Q: What does TM give for lead tin mercury selenide (PbSn2HgSe4) (space group #74) (Imma ordered phase, 46% dissimilar pairs) (remark: doubtful: it includes the strain energy of another functional's geometry)?
A: The ΔE vs. P2/m order is 0.532 meV atom⁻¹.

Q: What does rigid-ion Morse (force field) give for Sr2MnO3 (space group C2/c) (-2% biaxial strain in the (001) plane) (remark: not the ground state)?
A: The volume per atom is 16 Å³ per atom.